[LAK on r²SCAN geometries] amorphous form of InGaZnO₄, O atom (bonded to 3 In and 1 Zn; 3.19 Å from the defect) at interstitial H (charge -1; as a hydroxyl; nearest metals Zn at 2.4 Å, Zn at 2.4 Å, Zn at 2.4 Å, Zn at 2.9 Å and Zn at 3.0 Å) (remark: such values missed their lab check; a learned potential made the glass; metals trap two of the electrons, and in HSE06 such forms are almost never as stable as charge +1; includes a lasting rearrangement of the glass; the sign means little, as η is near 1): ¹⁷O quadrupolar coupling constant C_Q = 2.73 MHz